First-principles data

Q: What does HSEsol give for a vacancy of Al next to interstitial H in alpha-Al2O3 [R-3c] (in its lowest form at each charge) (remark: the spin is unsure; the supercell may bias an open shell's anisotropy; not checked against measurements)?
A: The lowest principal value of the elastic dipole (positive if it expands the crystal) (charge 0) is 0.9 eV, the middle principal value of the elastic dipole (positive if it expands the crystal) (charge 0) is 5.0 eV and the highest principal value of the elastic dipole (positive if it expands the crystal) (charge 0) is 9.0 eV.

Task: estimate the r²SCAN result for Te on Ge's site next to a vacancy of Ge in diamond-cubic Ge [Fd-3m] (in the lowest form on its migration path) (remark: this method missed its lab check).
Answer: lowest principal value of the elastic dipole (positive if it expands the crystal) (charge -2, Fermi level at the valence band top) -3.8 eV, middle principal value of the elastic dipole (positive if it expands the crystal) (charge -2, Fermi level at the valence band top) -2.0 eV and highest principal value of the elastic dipole (positive if it expands the crystal) (charge -2, Fermi level at the valence band top) -2.0 eV

Q: What does HSE give for a vacancy of P in zinc-blende InP [F-43m] (in its lowest form at each charge)?
A: The lowest principal value of the elastic dipole (positive if it expands the crystal) (charge +1, Fermi level at the valence band top) is -7.8 eV, the middle principal value of the elastic dipole (positive if it expands the crystal) (charge +1, Fermi level at the valence band top) is -1.7 eV and the highest principal value of the elastic dipole (positive if it expands the crystal) (charge +1, Fermi level at the valence band top) is -0.2 eV.

Task: estimate the HSE result for interstitial S in HfO2 [Pca21] (in the lowest form on its migration path) (remark: a rival form or path lies close; not checked against measurements).
Answer: lowest principal value of the elastic dipole (positive if it expands the crystal) (charge +2, Fermi level at the valence band top) 6.7 eV, middle principal value of the elastic dipole (positive if it expands the crystal) (charge +2, Fermi level at the valence band top) 18.3 eV and highest principal value of the elastic dipole (positive if it expands the crystal) (charge +2, Fermi level at the valence band top) 35.2 eV

Task: estimate the DD-r2SCAN result for the H-vacancy pair (H(i)–V(As)) in zinc blende AlAs [No. 216] (most stable geometry for each charge state) (remark: not checked against measurements).
Answer: lowest principal value of the elastic dipole (positive if it expands the crystal) (charge +2, Fermi level at the valence band top) 2.6 eV, middle principal value of the elastic dipole (positive if it expands the crystal) (charge +2, Fermi level at the valence band top) 4.4 eV and highest principal value of the elastic dipole (positive if it expands the crystal) (charge +2, Fermi level at the valence band top) 4.4 eV

Q: What does HSE give for the H-Na pair (H(i)–Na(Zn)) in wurtzite ZnO (most stable geometry for each charge state) (remark: not checked against measurements)?
A: The lowest principal value of the elastic dipole (positive if it expands the crystal) (charge 0) is 7.9 eV, the middle principal value of the elastic dipole (positive if it expands the crystal) (charge 0) is 8.6 eV and the highest principal value of the elastic dipole (positive if it expands the crystal) (charge 0) is 9.1 eV.

Q: What does HSE give for Y on Si's site in diamond cubic Si [Fd-3m] (in its lowest form at each charge)?
A: The lowest principal value of the elastic dipole (positive if it expands the crystal) (charge +1, Fermi level at the valence band top) is 2.6 eV, the middle principal value of the elastic dipole (positive if it expands the crystal) (charge +1, Fermi level at the valence band top) is 6.1 eV and the highest principal value of the elastic dipole (positive if it expands the crystal) (charge +1, Fermi level at the valence band top) is 10.9 eV.

Q: What does HSEsol give for Zn on Ga's site in beta-Ga2O3 [C2/m] (in its lowest form at each charge) (remark: the supercell may bias an open shell's anisotropy; not checked against measurements)?
A: The lowest principal value of the elastic dipole (positive if it expands the crystal) (charge 0) is 3.2 eV, the middle principal value of the elastic dipole (positive if it expands the crystal) (charge 0) is 4.2 eV and the highest principal value of the elastic dipole (positive if it expands the crystal) (charge 0) is 4.4 eV.

Q: What does r²SCAN give for the vacancy-C pair (VO–CO) in bixbyite In2O3 [No. 206] (most stable geometry for each charge state) (remark: not checked against measurements)?
A: The lowest principal value of the elastic dipole (positive if it expands the crystal) (charge 0) is 5.8 eV, the middle principal value of the elastic dipole (positive if it expands the crystal) (charge 0) is 9.8 eV and the highest principal value of the elastic dipole (positive if it expands the crystal) (charge 0) is 11.5 eV.

Task: estimate the r²SCAN result for interstitial O in InGaZnO4 [P2/m] (with its cations ordered, in its lowest form at each charge) (remark: the supercell may bias an open shell's anisotropy; not checked against measurements).
Answer: lowest principal value of the elastic dipole (positive if it expands the crystal) (charge +1, Fermi level at the valence band top) 6.6 eV, middle principal value of the elastic dipole (positive if it expands the crystal) (charge +1, Fermi level at the valence band top) 10.0 eV and highest principal value of the elastic dipole (positive if it expands the crystal) (charge +1, Fermi level at the valence band top) 22.7 eV

Task: estimate the HSE result for interstitial Mg (Mg(i)) in wurtzite AlN [No. 186] (in the lowest-energy configuration along its migration path) (remark: a rival form or path lies close; not checked against measurements).
Answer: lowest principal value of the elastic dipole (positive if it expands the crystal) (charge +2, Fermi level at the valence band top) 7.7 eV, middle principal value of the elastic dipole (positive if it expands the crystal) (charge +2, Fermi level at the valence band top) 7.7 eV and highest principal value of the elastic dipole (positive if it expands the crystal) (charge +2, Fermi level at the valence band top) 19.9 eV

Q: What does r²SCAN give for interstitial Cu (Cu(i)) in rutile SnO2 (in the lowest-energy configuration along its migration path) (remark: not checked against measurements)?
A: The lowest principal value of the elastic dipole (positive if it expands the crystal) (charge +1, Fermi level at the valence band top) is 10.1 eV, the middle principal value of the elastic dipole (positive if it expands the crystal) (charge +1, Fermi level at the valence band top) is 10.4 eV and the highest principal value of the elastic dipole (positive if it expands the crystal) (charge +1, Fermi level at the valence band top) is 15.9 eV.

Q: What does r²SCAN give for a vacancy of C next to a vacancy of Si in 3C-SiC [F-43m] (in its lowest form at each charge) (remark: not checked against measurements)?
A: The lowest principal value of the elastic dipole (positive if it expands the crystal) (charge 0) is -5.0 eV, the middle principal value of the elastic dipole (positive if it expands the crystal) (charge 0) is -5.0 eV and the highest principal value of the elastic dipole (positive if it expands the crystal) (charge 0) is 5.2 eV.

Task: estimate the HSE result for interstitial B in C [Fd-3m] (in its lowest form at each charge).
Answer: lowest principal value of the elastic dipole (positive if it expands the crystal) (charge +1, Fermi level at the valence band top) 17.2 eV, middle principal value of the elastic dipole (positive if it expands the crystal) (charge +1, Fermi level at the valence band top) 27.6 eV and highest principal value of the elastic dipole (positive if it expands the crystal) (charge +1, Fermi level at the valence band top) 50.6 eV

Q: What does DD-r2SCAN give for the O-F pair (ON–FN) in wurtzite GaN [No. 186] (most stable geometry for each charge state) (remark: not checked against measurements)?
A: The lowest principal value of the elastic dipole (positive if it expands the crystal) (charge +1, Fermi level at the valence band top) is -3.4 eV, the middle principal value of the elastic dipole (positive if it expands the crystal) (charge +1, Fermi level at the valence band top) is 9.0 eV and the highest principal value of the elastic dipole (positive if it expands the crystal) (charge +1, Fermi level at the valence band top) is 16.1 eV.

Task: estimate the r²SCAN result for the vacancy-vacancy pair (VGa–VAs) in zinc blende GaAs [No. 216] (most stable geometry for each charge state).
Answer: lowest principal value of the elastic dipole (positive if it expands the crystal) (charge -2, Fermi level at the valence band top) -17.9 eV, middle principal value of the elastic dipole (positive if it expands the crystal) (charge -2, Fermi level at the valence band top) -8.8 eV and highest principal value of the elastic dipole (positive if it expands the crystal) (charge -2, Fermi level at the valence band top) -7.1 eV